| Formula | Space group | System | Theory | Remark | Result |
|---|---|---|---|---|---|
| InAgCdMgS₄ | Cm | - | PET-MAD-S 1.6 (machine-learned potential) | - | shear modulus (VRH average) 15.01 GPa; VRH Young's modulus 41.22 GPa; maximum zone-centre vibrational frequency of the computational cell 381.6 cm^-1; ΔE_mix vs. Cm Mg₂AgInS₄ and Cm Cd₂AgInS₄ -0.109 meV per atom; Poisson's ratio (Voigt–Reuss–Hill average) 0.373; v_L (polycrystal) 4.217 km/s |
| Al₃Cu₂NiHfSc₂ | Amm2 | - | HISS | - | density of states N(E) averaged over approximately E_F ± 0.2 eV 0.330 states/eV per atom |
| Hf2WTiC4 | R3m | (11-20) surface, 4.7 Å film | DFT-PBEsol | - | surface energy γ 3.66 J m-2 |
| Ti₃C₂N(010) slab | Immm | 8.5 Å thick film | DFT-HSE06 | doubtful | vacuum work function 3.66 eV |
| Ga₂MgPt₂ | Cm | - | DFT-PBEsol | - | V/N 16.7 Å³/atom |
| BiBa₃O | R3̄m | antimony dopant on a bismuth site (SbBi), on 1 of 7 sublattice sites | DFT-HSE06 | - | density of states N(E) averaged over approximately E_F ± 0.4 eV 0.484 states/eV per atom |
| ZrTi2SiO8 | Cmmm | (100) surface, 9.5 Å film | DFT-HSE06 | - | calculated band gap E_g 3.08 eV |
| Tl₃Rb₃Cl₂Br₄ | Cm | - | DFT (LDA) | doubtful | effective mass of electrons 0.85 m0 |